How well do first-principles methods describe Mn3Al2Ge3O12 (Ia-3d)?

Density: calculated: r2SCAN+U 4.96 g/cm³ | expt.: 4.96 g/cm³ (garnet, X-ray density); 4.95 g/cm³ (garnet, experimental density)